Calculated properties

With r2SCAN, we obtain for Hf$_{3}$Zn$_{11}$ (Immm) a lightness in the CIE L*a*b* color space of 77, an a* (CIELAB colour) of -1, a colour coordinate b* of 7 and a CIELAB chroma C* of 7.

Calculations on W$_{2}$Ga$_{3}$Al$_{4}$ (C2/m) with r2SCAN yield a lightness in the CIE L*a*b* color space of 75, an a* (CIELAB colour) of 0.00, a colour coordinate b* of -2 and a CIELAB chroma C* of 3.

With r2SCAN, we obtain for TaMoFe$_{4}$ (F$\bar{4}$3m) a lightness in the CIE L*a*b* color space of 82, an a* (CIELAB colour) of -1, a colour coordinate b* of 0.00 and a CIELAB chroma C* of 1.

Calculations on SrHf$_{3}$As$_{4}$ (P6$_{3}$/mmc) with r2SCAN yield a lightness in the CIE L*a*b* color space of 69, an a* (CIELAB colour) of -4, a colour coordinate b* of 0.00 and a CIELAB chroma C* of 4.

Calculations on Hf$_{3}$P$_{2}$ (Pnma) with r2SCAN yield a lightness in the CIE L*a*b* color space of 76, an a* (CIELAB colour) of -1, a colour coordinate b* of 7 and a CIELAB chroma C* of 7.

Calculations on LaAuInGa2 (Imm2) with r2SCAN yield a lightness in the CIE L*a*b* color space of 81, an a* (CIELAB colour) of 1, a colour coordinate b* of 2 and a CIELAB chroma C* of 2.

With r2SCAN, we obtain for Sr$_{2}$CuZnGa$_{2}$ (Ibam) a lightness in the CIE L*a*b* color space of 82, an a* (CIELAB colour) of 0.00, a colour coordinate b* of 1 and a CIELAB chroma C* of 1.

With r2SCAN, we obtain for La$_{2}$Pd$_{4}$AuAs$_{3}$ (P$\bar{4}$m2) a lightness in the CIE L*a*b* color space of 72, an a* (CIELAB colour) of -1, a colour coordinate b* of 0.00 and a CIELAB chroma C* of 1.

With r2SCAN, we obtain for Mn$_{2}$FeGe (P4/mmm) a lightness in the CIE L*a*b* color space of 80, an a* (CIELAB colour) of -2, a colour coordinate b* of 5 and a CIELAB chroma C* of 5.

With r2SCAN, we obtain for Ti$_{10}$CSb$_{6}$ (P$\bar{3}$1m) a lightness in the CIE L*a*b* color space of 75, an a* (CIELAB colour) of 0.00, a colour coordinate b* of 3 and a CIELAB chroma C* of 3.

With r²SCAN+rVV10, we obtain for SnGaSr₂P (P2₁/m) a lightness in the CIE L*a*b* color space of 68, an a* (CIELAB colour) of 1, a colour coordinate b* of 0.00 and a CIELAB chroma C* of 1.

With r2SCAN, we obtain for PtAu$_{2}$Zn$_{7}$ (P3m1) a lightness in the CIE L*a*b* color space of 92, an a* (CIELAB colour) of -1, a colour coordinate b* of 15 and a CIELAB chroma C* of 15.